PBEsol ΔSCF on r2SCAN+rVV10 geometries predicts that an N atom (in C10H31N5Ta, which has no bond to the surface; bonded to H, 2 C and Ta) of reacted Ta(NMe2)5 (turned into C10H31N5Ta (with H from the slab, with no bond to the surface)) on Ru(0001) surface with a monolayer of hydrogen adsorbed at fcc hollow sites (coverage 0.99 per nm²) (remark: its lab check passed, but had no case like this; other products may be lower; the hole is probably overscreened in this small cell; a charge-transfer final state, so the main line may lie higher) has a N 1s core-level binding energy (CLBE, Fermi-level reference, aligned to one measured peak) of 400.73 eV.
DFT-r2SCAN gives an O atom (bonded to 4 In; 2.54 Å from the defect) at an O vacancy (charge +2; the missing O was bonded to 3 In and 1 Zn; nearest metals Zn at 2.1 Å, In at 2.2 Å, In at 2.3 Å, In at 2.3 Å and Ga at 3.4 Å) in amorphous In-Ga-Zn oxide (In:Ga:Zn = 10:1:1) (remark: not checked against measurements; a learned potential made the glass; without the cell's charged background, about 0.2 eV higher per unit of positive charge; with the core hole its sign may differ) an O 1s XPS binding energy shift (initial-state approximation) referenced to the mean of all O sites in the defect-free film of -0.14 eV and an O 1s BE shift (initial state only, same atom, defective minus pristine) of 0.10 eV.